GLLB-SC gives Cd4S6Si (Cc, No. 9) an electron band mass of 0.23 mₑ.
r²SCAN+D3(BJ)-ATM gives LiAuO (I4/mmm) an electron band mass of 0.39 mₑ.
PBE+D3(BJ) predicts that AlB5N6 (R32) (+1.6% uniaxial strain along [11-20]) (remark: doubtful) has an electron band mass of 1.02 mₑ.
vdW-DF2 gives GeTiO3 (R-3) (-2% biaxial strain in the (0001) plane) an electron band mass of 1.56 mₑ.
optB88-vdW gives Nb2Pd3Se8 (Pbam, No. 55) an electron band mass of 0.62 mₑ.
GFN1-xTB (tight binding) predicts that ClCu4I3 (Cm, No. 8) (+5.4% shear strain between [001] and [010]) has an electron band mass of 0.23 mₑ.
mBJ gives Al4As3Ga2Sb3 (Cm, No. 8) (+1.5% biaxial strain in the (100) plane) an electron band mass of 0.15 mₑ.
DFT (r2SCAN) gives CdZnSSe (P3m1) (+3% biaxial strain in the (11-20) plane, other dimensions held) an electron band mass of 0.13 mₑ.
GFN1-xTB (tight binding) predicts that HfO8Ti3 (Cm, No. 8) (at 20 GPa) (remark: doubtful) has an electron band mass of 1.57 mₑ.
vdW-DF-C09 predicts that Al2SeTe (R3m, No. 160) has an electron band mass of 0.40 mₑ.
DFT (PBE) predicts that AgLi3O3 (P42/mnm, No. 136) has an electron band mass of 1.13 mₑ.
PBE+D3(BJ) gives Al2AsO8Sb (P222, No. 16) (on the lattice of Al2AsPO8) an electron band mass of 0.52 mₑ.
PBEsol+D3(BJ) gives CaCd2As2 (P-3m1) an electron band mass of 0.05 mₑ.
PBEsol+D3(BJ) predicts that Ga8PAs6Sb (Pmm2) has an electron band mass of 0.03 mₑ.
AM05 gives Ga2N5Sc2Y (Imm2, No. 44) an electron band mass of 0.28 mₑ.
DFT (PBE) gives CdMgO4Zn2 (P3m1, No. 156) an electron band mass of 0.15 mₑ.
DFT (PBEsol) predicts that SnGe3Si2N8 (Imm2) (-2% biaxial strain in the (001) plane) has an electron band mass of 0.43 mₑ.
DFT (PBEsol) gives Hf2O6PbSr (P4/mmm, No. 123) (remark: doubtful) an electron band mass of 0.46 mₑ.
Measurements on unstrained In2O3 (Ia-3) find an electron mass of 0.3 m_e (density-of-states). DFT (PBEsol) predicts that In2O3 (indium sesquioxide) (C2/m, No. 12) (-1% biaxial strain in the (100) plane) has an electron band mass of 0.15 mₑ.
DFT (PBEsol) gives MgO4Zn3 (P3m1, No. 156) (-1.5% biaxial strain in the (10-10) plane, other dimensions held) an electron band mass of 0.21 mₑ.
SCAN gives a 2D sheet of In4SSe3 (+1.6% biaxial strain in its plane) an electron band mass of 0.20 mₑ.
DFT (PBEsol) gives BaF4Sr (P4/mmm, No. 123) an electron band mass of 0.54 mₑ.
PBE+D3(BJ) predicts that Hf3S8Sn (P-3m1, No. 164) (+1% biaxial strain in the (0001) plane) has an electron band mass of 0.54 mₑ.
DFT (PBEsol) predicts that Ge3Si3N8 (C2) has an electron band mass of 0.37 mₑ.